Calculated properties

Crystal, Case, Method, Remark, Result
reaction W((CH3)3CN)2(N(CH3)2)2(g) → W(s) + 2 CH3C(CH2)CH3(g) + 2 CH3NCH2(g) + 2 H2(g) + N2(g), -, RPBE//rev-vdW-DF2, "this method missed its lab check, putting depositions too far uphill", "electronic contribution to the reaction energy 2.99 eV; free energy of reaction, ΔGr, at 200 °C and a partial pressure of 1 bar for each gas -2.05 eV; free energy of reaction, ΔGr, at 300 °C and a partial pressure of 1 bar for each gas -2.93 eV; free energy of reaction, ΔGr, at 400 °C and a partial pressure of 1 bar for each gas -3.83 eV"
wurtzite zinc monoxide, "vacancy–In defect pair (V_{O}–In_{Zn}), overall spin moment 0 μB when the defect charge is +3, 1 μB when it is +2, metastable arrangement when it is +3", HISS, one charge is never the lowest (negative U); the pair isn't bound at some charges; this method missed its lab check, (+3/+2) CTL above the VBM 1.01 eV; (+3/+2) CTL below the CBM 2.45 eV